With LAK on r2SCAN geometries, we obtain for an In atom (bonded to 6 O; 2.63 Å from the defect) at interstitial H (charge +1; as a hydroxyl; nearest metals Ga at 2.4 Å, Ga at 2.5 Å, In at 2.5 Å, In at 2.6 Å and Ga at 3.1 Å) in amorphous oxide of In and Ga in the atomic ratio 1:1 (remark: such values missed their lab check, which had only other elements; a learned potential made the glass) a C_Q(¹¹⁵In) of -247 MHz.
Calculations on interstitial Al in diamond-cubic Ge (Fd-3m) (in the lowest form on its migration path) with DFT (PBEsol) (remark: the same calculation in r2SCAN missed its lab check) yield a V$_{rel}$ (q = +1, E$_{F}$ = VBM) of 22.5 Å^3 and a relaxation volume (charge state +1, electron reservoir at the CBM) of 29.6 Å^3.
Calculations on the clean Ta-terminated θ-TaN(0001) surface with an adsorbed Rh_6 cluster (lowest flat-lying form) with DFT (PBEsol) yield a shortest Rh-Rh distance in the cluster of 2.78 angstrom, a d$_{min}$(Ta_surf) of 2.51 angstrom, a Bader charge transfer from the cluster to the support (positive when the cluster loses electrons) of -3.92 e, a net spin magnetisation of the cluster by Hirshfeld partitioning of 0.0 μ_B and a metal–support adhesion energy of the whole cluster, with the free cluster held in its adsorbed shape (positive if bound) of 29.61 eV.
With LAK on r2SCAN geometries, we obtain for an O atom (bonded to 1 In and 3 Zn; 3.74 Å from the defect) at an O vacancy holding one H (charge +1; as H on metal; the missing O was bonded to 1 In and 2 Zn; nearest metals Zn at 1.9 Å, In at 2.0 Å, Zn at 2.0 Å, In at 3.2 Å and Zn at 3.3 Å) in amorphous In-Zn oxide (In:Zn = 1:2) (remark: such values missed their lab check; a learned potential made the glass) an oxygen-17 quadrupolar coupling C_Q of -1.47 MHz.
With HSE06 ΔSCF on r2SCAN geometries, we obtain for S on the O site (SO) in ZnGaInO$_{4}$ (P2/m, monoclinic) (Ga and Zn ordered in rows, charge 0, on the O site with 1 Ga at 1.94 Å and 3 In at 2.21 to 2.23 Å, atom: O with 2 Ga at 1.92 to 1.93 Å and 2 Zn at 2.03 Å, 4.2 Å from the defect) (remark: such values missed their lab check) an O 1s BE shift referenced to the same crystallographic site in the pristine host of 0.28 eV and an O 1s core-level shift with respect to the site-averaged pristine bulk value of 0.34 eV.
Calculations on interstitial chlorine in amorphous indium gallium zinc oxide (In:Ga:Zn = 3:2:1) (Fermi level at the conduction band minimum, against ½Cl2) with r2SCAN meta-GGA (remark: a learned potential made the glass; not checked against measurements) yield a formation energy standard deviation among defect sites, charge -1 of 0.41 eV.
Calculations on the electron-induced loss of a singly charged hydrogen cation from gas-phase SnH(OH)2 leaving neutral Sn(OH)2 and 2 free electrons with r2SCAN-D4//ωB97X-D3(BJ) (remark: not checked against measurements) yield a thermochemical onset at 0 K of 14.62 eV.
With transition-state theory on HSE06-D3(BJ)//r2SCAN+rVV10, we obtain for the reaction N-H* + TiCl4 → N-TiCl3* + HCl at a full inhibitor layer of acetylacetone (enol) (bound by Hacac + NH2* → C5H7O2* + NH3; 3.4 per nm²), less one molecule per cell, on amorphous Si$_{3}$N$_{4}$ with surface densities of 4.3 NH$_{2}$ and 4.3 NH per nm² (1.16 nm² cell, gas at 10 Pa) (remark: not checked against measurements; its edge-sharing tetrahedra may be unusually reactive; one patch of a glass that a learned potential made; the slab has a lower form; with estimated vibrations) a log10(net TOF / s⁻¹) at 150 °C, without competing reactions of -12.3, a log10(net TOF / s⁻¹) at 250 °C, without competing reactions of -10.2 and a log10(net TOF / s⁻¹) at 350 °C, without competing reactions of -8.7.
Calculations on Mn on Ta's site at the top of the slip by 1/2[1-11] on (110) in Ta (Im-3m) with r2SCAN meta-GGA yield a Q$_{Bader}$(Mn), site nearest the fault plane of -0.30 e, a shortest interatomic distance from Mn at the site adjacent to the fault plane (closest site) of 2.758 angstrom, a Bader charge on Mn in the bulk-like region far from the fault of -0.26 e, a Mn nearest-neighbour distance far from the fault plane of 2.852 angstrom and a V$_{rel}$ (far from the fault) of -4.1 Å^3.
With DD-r2SCAN, we obtain for Al on Zr's site in HfZrO4 (Pc) (an ordered alloy, in its lowest form at each charge) (remark: not checked against measurements) a lowest principal value of the defect elastic dipole, q = -1, Fermi energy at the valence-band maximum (expansion positive) of -9.0 eV, an intermediate principal component of the defect elastic dipole in charge state -1, Fermi energy at the valence-band maximum, positive for a defect that expands the host of -6.6 eV and a maximum principal elastic dipole, charge -1, E$_{F}$ − E$_{VBM}$ = 0 (positive for expansion) of 4.0 eV.
With scalar-relativistic r2SCAN, we obtain for a system of two uncharged Zn atoms in free space (lowest electronic state found, head-on collision, by centre-of-mass energy) (remark: not checked against measurements) a distance of closest approach at 1 eV of 2.070 angstrom, a distance of closest approach at 3 eV of 1.814 angstrom, a distance of closest approach at 10 eV of 1.522 angstrom, a distance of closest approach at 30 eV of 1.260 angstrom, a distance of closest approach at 100 eV of 1.003 angstrom and a distance of closest approach at 300 eV of 0.780 angstrom.
Calculations on the vacancy–Sn complex (VSi–SnSi) in diamond cubic Si (net spin 1 μB at charge -1 and 0 μB at charge -2) with HSE06 hybrid DFT (remark: it has rearranged away from the named sites; such values missed their lab check) yield a reorganisation energy λ for q = -1, starting at the q = -2 equilibrium geometry of 0.05 eV, a Huang-Rhys parameter for charge state -1, from the relaxed geometry of charge state -2 of 2.0, an effective phonon frequency ħΩ for charge state -1 in the -1/-2 configuration coordinate diagram of 25 meV, a reorganisation energy λ for q = -2, starting at the q = -1 equilibrium geometry of 0.05 eV, a Huang-Rhys parameter for charge state -2, from the relaxed geometry of charge state -1 of 2.0 and an effective phonon frequency ħΩ for charge state -2 in the -1/-2 configuration coordinate diagram of 26 meV.
With DFT-LDA, we obtain for wurtzite ZnO doped with 8.33% Be on the cation sites (stress-free, one quasi-random Zn44Be4O48 cell, lowest unconstrained path found for polarization reversal in 48 formula units) (remark: not checked against measurements) a ferroelectric switching barrier of 63.2 meV per formula unit.
Calculations on InAu$_{2}$Y$_{2}$ (P4/mbm, tetragonal) (r2SCAN structure) with PBEsol + Boltzmann transport with a constant mean free path (remark: not checked against measurements) yield a transverse orbital magnetoresistance ratio averaged over three axes for field times mean free path of 100 T nm of 3.3 %, a transverse orbital magnetoresistance ratio averaged over three axes for field times mean free path of 1000 T nm of 61 %, a longitudinal orbital MR ratio [ρ(B) − ρ(0)]/ρ(0) at Bℓ = 100 T nm, three-axis mean of 2.1 % and a longitudinal orbital MR ratio [ρ(B) − ρ(0)]/ρ(0) at Bℓ = 1000 T nm, three-axis mean of 24 %.
With HSE06 hybrid DFT, we obtain for AlN (wurtzite), Mg content 4.17% and Ta content 2.08% of cation sites (stress-free, one quasi-random Al45Mg2TaN48 cell) (remark: the same calculation in r2SCAN+rVV10 missed its lab check) an ε$_{∞}$,⊥ of 4.21 and an optical dielectric constant along the c-axis of 4.42.
With HSE06 on r2SCAN geometries, we obtain for an O atom (bonded to 2 In and 2 Zn; 1.71 Å from the defect) at an O vacancy holding two H (charge +2; as one H on metal and a hydroxyl; the missing O was bonded to 4 In; nearest metals In at 2.0 Å, In at 2.1 Å, In at 2.4 Å, In at 2.6 Å and In at 3.5 Å) in amorphous In-Zn oxide (In:Zn = 1:1) (remark: such values missed their lab check; a learned potential made the glass) an oxygen-17 quadrupolar coupling C_Q of -3.06 MHz.